formula; system; functional; remark; result
loss of one H atom from adsorbed PH2 to the Ru(0001) surface, leaving PH* and H*; -; optB88-vdW//rev-vdW-DF2; not checked against measurements; ΔE_rxn (species adsorbed separately) -0.69 eV
adsorbate reaction HBr* + O* ⟶ OH* + Br* on the (111) surface of molybdenum; -; rev-vdW-DF2; not checked against measurements; ΔE_rxn (species adsorbed separately) -1.87 eV
dissociation of adsorbed Ti(NH3)I2 into adsorbed Ti(NH2)I2 and H on the N/Ti-terminated TiN(100) surface; -; rev-vdW-DF2; this method puts whole depositions too far uphill; ΔE_rxn (species adsorbed separately) -0.47 eV
elementary step *HCl → *Cl + *H on Rh(111); -; r2SCAN+rVV10//rev-vdW-DF2; "not checked against measurements; the slab's lower magnetic state isn't used"; ΔE_rxn (species adsorbed separately) -1.73 eV
loss of one H atom from adsorbed CH3CH2CH2CH3 to the Ir(211) surface, leaving CH3CH2CH2CH2* and H*; -; optB88-vdW//rev-vdW-DF2; not checked against measurements; ΔE_rxn (species adsorbed separately) -0.52 eV
amorphous SiO2 with a surface Si-CH3 density of 4.1 nm⁻²; etch step (*O)3Si(CH3) + HF(g) + H2O(g) → (*O)2SiF(CH3) + *OH + H2O(g) (HF breaking the Si-O back bond, with H2O as the proton's relay), four-coordinate Si site, Si-O = 1.62/1.64/1.67 Å and Si-C = 1.85 Å in the initial state, 1.62 Å bond dissociates, 1.45 nm² periodic cell; r2SCAN+rVV10; "not checked against measurements; may include the release of crowding strain; one patch of a glass that a learned potential made; one site of one small amorphous model"; "energy of the separated products relative to the separated reactants -0.21 eV; ΔE_rxn from isolated reactants to adsorbed products (before desorption) -0.79 eV"